Calculated properties

* ferroelectric o-phase (Pca21) Hf<sub>0.5</sub>Zr<sub>0.5</sub>O<sub>2</sub> (001) layer between two grounded Mo (110) contacts, 8 cation planes thick, ordered alloy, bcc Mo strained to fit the film, abrupt single-domain model, polarization counted from cubic fluorite, with 1 O removed for each outermost cation at its top interface, polarized away from the top interface, at the interface that the polarization points away from: r2SCAN+rVV10 (remark: not checked against measurements) areal number density of film Hf to electrode Mo contacts 16.4 per nm², d<sub>min</sub>(Hf_film–Mo_electrode) 2.76 angstrom, mean contact distance d(Hf_film–Mo_electrode) 3.38 angstrom, areal number density of film Zr to electrode Mo contacts 15.1 per nm², d<sub>min</sub>(Zr_film–Mo_electrode) 2.79 angstrom, mean contact distance d(Zr_film–Mo_electrode) 3.33 angstrom
* short-circuited MoN(0001)/Hf<sub>0.5</sub>Zr<sub>0.5</sub>O<sub>2</sub>(001)/MoN(0001) capacitor with a polar Pca2_1 film and Mo-terminated electrodes, 8 cation planes thick, ordered alloy, NiAs-type MoN strained to fit the film, abrupt single-domain model, polarization counted from cubic fluorite, at the interface that the polarization points toward: r2SCAN+rVV10 (remark: not checked against measurements; the electrode is strained by up to 8.1%) areal number density of film Hf to electrode Mo contacts 15.1 per nm², d<sub>min</sub>(Hf_film–Mo_electrode) 2.91 angstrom, mean contact distance d(Hf_film–Mo_electrode) 3.29 angstrom